In dangling-bond defect (two In–P back bonds, one In–O) in the interfacial region of Al2O3 on In-terminated InP(001), 0.4 Å into the InP from interface 2, the lower cation-terminated (001) face of InP against Al2O3, total charge 0, reaction: In• + H2 → In-H + H; HISS (remark: one path at one site in one model; the released atom ends up bonded, not free; an end point may not be fully relaxed; may include a change elsewhere in the stack; not checked against measurements); energy of the separated products relative to the separated reactants: 1.75 eV